Calculated properties

Al₄PSb₃ (Amm2) by PBEsol+D3 (remark: doubtful: the gap is so narrow that the bands may be inverted) → electron effective mass 0.12 mₑ
Nb₂O₅ (niobium pentoxide) (I4/mmm) by GGA-PBE (remark: doubtful) → electron effective mass 0.38 mₑ [experimental value: Nb2O5 (α): electron mass 4 m_e (oxygen-deficient, n-type, Seebeck effect)]
W₃MoS₄Se₄ (Pm) by r²SCAN+rVV10 (remark: doubtful) → electron effective mass 0.61 mₑ
magnesium cadmium zinc telluride (MgCd₂ZnTe₄) (Cm), -1% [001] uniaxial strain by GGA-PBE → electron effective mass 0.09 mₑ
LiCl (Fm-3m), at 3 GPa by DFT-LDA → electron effective mass 0.40 mₑ
BaSrHf2O6 (P4/mmm), at 4.5 GPa by TPSS → electron effective mass 0.46 mₑ
chalcopyrite magnesium silicon arsenide by PBE+D2 → electron effective mass 0.36 mₑ
YNbO₄ (yttrium niobate) (P4̄m2) by GGA-PBEsol (remark: doubtful) → electron effective mass 0.58 mₑ
MgZnSiGeO₆ (R3), +1% [0001] uniaxial strain by GGA-PBE → electron effective mass 0.32 mₑ
yttrium scandium aluminum nitride (YScAlN₃) (Imm2) by GGA-PBE (remark: doubtful) → electron effective mass 0.30 mₑ
ScTaO₄ (scandium tantalate) (I4̄m2) by r2SCAN meta-GGA → electron effective mass 0.51 mₑ
Li2BiSbO6 (R3) by GGA-PBE → electron effective mass 0.47 mₑ
monoclinic InGaO3 (C2/m) by DFT-LDA → electron effective mass 0.20 mₑ
Sn3SiO8 (Cmmm) by PW91 → electron effective mass 0.16 mₑ
tantalum vanadium oxide (Ta₃VO₁₀) (Pm), -1.5% biaxial strain parallel to (001) by GGA-PBEsol → electron effective mass 2.35 mₑ
lead zirconium titanium oxide (Pb₃ZrTi₂O₉) (Cm), +1% biaxial strain parallel to (001) by GGA-PBEsol (remark: doubtful) → electron effective mass 0.89 mₑ
ferroelectric sodium nitrite, +1.6% [010] uniaxial strain by r2SCAN meta-GGA → electron effective mass 2.87 mₑ
Zn₃SiO₅ (P4/nmm) by DFT-LDA → electron effective mass 0.28 mₑ
karrooite (magnesium dititanate) (Cmcm), -2% biaxial strain parallel to (100) by GGA-PBE (remark: doubtful) → electron effective mass 1.75 mₑ
InGaAl2Sb4 (P1), P1 order with 54% unlike pairs by r2SCAN meta-GGA → electron effective mass 0.07 mₑ
Sc₃InBN₅ (R3m) by GGA-PBE → electron effective mass 0.50 mₑ
Ge₃Si₇ (R3m) by GFN1-xTB (tight binding) (remark: doubtful: the gap is so narrow that the bands may be inverted) → electron effective mass 0.31 mₑ
tetragonal zirconia by r2SCAN meta-GGA → electron effective mass 0.85 mₑ
gallium aluminum oxide (GaAlO₃) (R3c), -0.5% biaxial strain parallel to (0001) by DFT-LDA → electron effective mass 0.36 mₑ